Computed values

amorphous InGaZnO4 of low density (5.24 g/cm³), O atom (bonded to 2 Ga and 1 Zn at 1.83 to 1.92 Å), defect-free, quenched sample 2 by HSE06 on r2SCAN geometries (remark: such values missed their lab check; a learned potential made the glass) → electric quadrupole coupling constant C_Q of the O-17 nucleus 5.56 MHz
amorphous In-Zn mixed oxide with a molar In-to-Zn ratio of 1:3, O atom (bonded to 2 In and 2 Zn; 3.23 Å from the defect) at interstitial H (charge +1; as a hydroxyl; nearest metals Zn at 2.5 Å, In at 2.6 Å, Zn at 2.6 Å, Zn at 2.6 Å and Zn at 2.6 Å) by r2SCAN (remark: such values missed their lab check; a learned potential made the glass) → electric quadrupole coupling constant C_Q of the O-17 nucleus 2.35 MHz, η (EFG) 0.17
amorphous InGaZnO_x (In/Ga/Zn molar ratio 2/1/1), O atom (bonded to 2 In and 2 Zn at 2.05 to 2.23 Å), defect-free, melt-quenched sample 1 by r2SCAN (remark: such values missed their lab check; a learned potential made the glass) → electric quadrupole coupling constant C_Q of the O-17 nucleus -2.31 MHz, η (EFG) 0.88
amorphous InGaZnO_x (In/Ga/Zn molar ratio 4/1/1), O atom (bonded to 2 In and 2 Ga; 3.36 Å from the defect) at an O vacancy holding one H (charge +1; as H on metal; the missing O was bonded to 2 In and 2 Ga; nearest metals Ga at 1.8 Å, Ga at 2.0 Å, In at 2.3 Å, In at 2.4 Å and Ga at 3.4 Å) by HSE06 on r2SCAN geometries (remark: such values missed their lab check; a learned potential made the glass) → electric quadrupole coupling constant C_Q of the O-17 nucleus 4.56 MHz
amorphous In-Zn mixed oxide with a molar In-to-Zn ratio of 1:1, O atom (bonded to 1 In and 3 Zn; 3.65 Å from the defect) at interstitial H (charge +1; as a hydroxyl; nearest metals Zn at 2.3 Å, Zn at 2.5 Å, In at 2.7 Å, Zn at 2.7 Å and In at 2.9 Å) by r2SCAN (remark: such values missed their lab check; a learned potential made the glass; includes a lasting rearrangement of the glass) → electric quadrupole coupling constant C_Q of the O-17 nucleus -1.45 MHz, η (EFG) 0.31
amorphous In-Ga-Zn oxide (In:Ga:Zn = 3:1:2), O atom (bonded to 1 In and 2 Zn; 3.65 Å from the defect) at an O vacancy holding one H (charge +1; as H on metal; the missing O was bonded to 1 In, 1 Ga and 2 Zn; nearest metals Ga at 1.7 Å, In at 2.2 Å, Zn at 2.9 Å, Zn at 3.0 Å and Zn at 3.0 Å) by r2SCAN (remark: such values missed their lab check; a learned potential made the glass; includes a lasting rearrangement of the glass) → electric quadrupole coupling constant C_Q of the O-17 nucleus 2.46 MHz, η (EFG) 0.07
amorphous InGaZnO_x (In/Ga/Zn molar ratio 1/3/2), O atom (neighbours Ga at 1.84 Å (which has 4 O), Ga at 1.86 Å (4 O), Zn at 1.99 Å (4 O); 2.53 Å from the defect) at an O vacancy holding one H (charge -1; as H on metal; the missing O was bonded to 3 Ga and 1 Zn; nearest metals Ga at 2.0 Å, Ga at 2.2 Å, Ga at 2.4 Å, Zn at 2.4 Å and Ga at 3.0 Å) by r2SCAN (remark: such values missed their lab check; a learned potential made the glass; it may ionize in a larger cell; metals trap two of the electrons, and in HSE06 such forms are almost never as stable as charge +1; includes a lasting rearrangement of the glass) → electric quadrupole coupling constant C_Q of the O-17 nucleus 5.32 MHz, η (EFG) 0.39
amorphous In-Ga-Zn oxide (In:Ga:Zn = 3:1:1), O atom (bonded to 2 In, 1 Ga and 1 Zn; 3.39 Å from the defect) at interstitial H (charge -1; as H on metal; nearest metals Ga at 1.6 Å, Ga at 2.1 Å, Ga at 3.1 Å, In at 3.2 Å and In at 3.2 Å) by LAK on r2SCAN geometries (remark: such values missed their lab check; a learned potential made the glass; usually not the lowest form at this charge) → electric quadrupole coupling constant C_Q of the O-17 nucleus 1.85 MHz